Compound & Case & Method & Remark & Energy relative to AbA Bc stacking [meV per unit cell] & Distance from the top atomic plane of the lower layer to the bottom atomic plane of the upper layer [Å] \\
\hline
bilayer of boron phosphide on WSSe (Se-W-S from the bottom) in AbA Ca stacking & anion positions in capital letters, lowest plane first, strained to remove the lattice mismatch & rev-vdW-DF2 & not checked against measurements; sensitive to the choice of valence shells & 39.96 & 3.536 \\